First-principles data

1. amorphous Ga2O3, O atom (neighbours Ga at 1.83 Å (which has 4 O), Ga at 1.90 Å (4 O), Ga at 2.06 Å (5 O); 2.39 Å from the defect) at an O vacancy holding one H (charge +1; as H on metal; the missing O was bonded to 4 Ga; nearest metals Ga at 1.8 Å, Ga at 2.1 Å, Ga at 2.2 Å, Ga at 2.3 Å and Ga at 3.4 Å): HSE06 ΔSCF on r2SCAN geometries (remark: not checked against measurements; a learned potential made the glass; without the cell's charged background, about 0.2 eV higher per unit of positive charge) O 1s core-level binding energy shift relative to the O average in the defect-free film 0.38 eV
2. hydroxylated α-Al2O3(0001), with 15.3 bridging OH per nm², O atom (in C2H6AlO3; bonded to H, O and Al; donating an H bond to O) of the adsorbed product of the step O-AlMe2* + O3 → O-AlMe(CH2-OOOH)* (earlier: AlMe3 monomer binds at O-H and loses Me as CH4), coverage 0.73 per nm²: r2SCAN ΔSCF on r2SCAN+rVV10 geometries (remark: not checked against measurements; the product may have lower forms) O 1s core-level shift with respect to O bound to another O in gaseous O3 -4.13 eV, initial-state term of ΔEB(O 1s) relative to O bonded to O in gaseous O3 -2.09 eV, final-state effect on the oxygen 1s core-level shift from oxygen bonded to another O atom in an isolated O3 molecule -2.04 eV